Task: estimate the r2SCAN result for LuFe2GeC [Cmcm].
Answer: largest atomic moment 1.90 μB, magnetisation 0.00 T, size of the spin polarisation at Fermi level 0.00 % and lead of parallel spins over the best other order -165.5 meV per magnetic atom